* Cs$_{2}$PbCuF$_{6}$ (space group Fm$\bar{3}$m): DFT (r2SCAN) calculated E$_{gap}$ 0.52 eV